First-principles data

Calculations on the (010) surface of Cd₅S₅HBr (space group No. 31) with r²SCAN+rVV10 yield a semilocal ionisation energy of 7.61 eV and a semilocal electron affinity of 5.85 eV.